Simulation summary

At the DFT (r2SCAN) level, titanium substituted for aluminum at the coincidence interface of RhAl(110) and oxygen-terminated alpha-quartz SiO2(0001) (one impurity atom per 1.25 nm², near-coincidence match of 10:6 surface cells, in-plane rotation 0°, misfit accommodated by straining SiO2 0.9% and -1.1%) (remark: not checked against measurements; an idealized interface, with no sites tried inside the SiO2; the partner has distorted; the conductor would break within itself first; the fracture surfaces are metastable; the bare oxygen-rich face may have a lower form) shows an E_seg,FS (substitutional site in bulk RhAl, solute on the RhAl fracture surface, negative if favourable) of -0.34 eV.